cesium gold sulfide CsAuS [Cmcm, no. 63] / DFT-HSE06 / computed bandgap 2.7 eV
SrZnOS [P6₃mc, no. 186] / DFT-HSE06 / computed bandgap 3.8 eV
radium neptunium oxide Ra₃NpO₆ [C2/m, no. 12] / DFT-HSE06 / computed bandgap 4.0 eV
NaTlRuCl6 [C2] / DFT-HSE06 / computed bandgap 1.6 eV
intermetallic V₂PdGa [P4/mmm, no. 123] / DFT-r2SCAN / computed bandgap 0.0 eV
intermetallic MgAgInSn [Cm, no. 8] / DFT-HSE06 / computed bandgap 0.0 eV
cesium calcium zinc fluoride Cs₂CaZnF₆ [P3̄m1, no. 164] / DFT-HSE06 / computed bandgap 7.4 eV
sodium lithium zirconium selenide Na₃LiZr₂Se₆ [C2/m, no. 12] / DFT-HSE06 / computed bandgap 1.9 eV